According to rev-vdW-DF2//r2SCAN+rVV10, the reaction O-AlMe(OiPr)* + OH → O-AlMe(OCMe2)* + H2O (hydrogen abstraction by a radical; following O-H* + AlMe2(OiPr) → O-AlMe(OiPr)* + CH4; the grafted Al is bonded to one O and one OH of the surface) on α-cristobalite SiO₂(101) surface with 4.9 single silanol groups/nm² (in-plane supercell area of 1.63 nm²) (remark: not checked against measurements) has a ΔE_rxn (separated reactants → separated products) of -1.23 eV, an energy of the adsorbed products relative to the separated reactants, prior to desorption of -1.88 eV and a gaseous product desorption energy of 0.65 eV.

According to HSE06 on r2SCAN geometries, an O atom (bonded to 1 In and 2 Ga; to 2 In and 1 Ga without the defect; 1.58 Å from the defect) at an O vacancy (charge +2; the missing O was bonded to 1 In and 3 Ga; nearest metals Ga at 1.8 Å, Ga at 2.3 Å, In at 2.8 Å, Ga at 3.2 Å and Ga at 3.5 Å) in a-InGaO (In:Ga = 1:2) (remark: such values missed their lab check; a learned potential made the glass) has a C_Q(¹⁷O) of 6.67 MHz.

According to r2SCAN+rVV10, the reaction PH2C(CH3)3(g) → PHC(CH3)3* + H* (dissociative adsorption; PHC(CH3)3 goes to the Ga atom and H to the P atom) at the two atoms of one dimer (bare Ga and bare P) on clean GaP(001)-(2×4), heterodimer-terminated (in-plane supercell area of 2.36 nm²) (remark: not checked against measurements) has a ΔE_ads of the pre-reaction complex (negative when bound) of -1.13 eV and a reaction energy relative to the separated reactants of -1.05 eV.

At the HSE06 ΔSCF level, an added O atom (bonded to 2 Si at 1.64 to 1.65 Å with an angle of 135°; 1.7 Å into the Si from the interface) at a regular Si-Si bond with added O (charge 0; 1.5 Å into the Si from the interface) in a stack of Si(001)–SiO₂ interface model 3 (remark: atoms' shifts narrowly missed their lab check; one small model of the interface; includes this model's interface dipole) shows an O 1s BE shift (reference: mean peak position inside the amorphous SiO₂, defect absent) of -1.19 eV.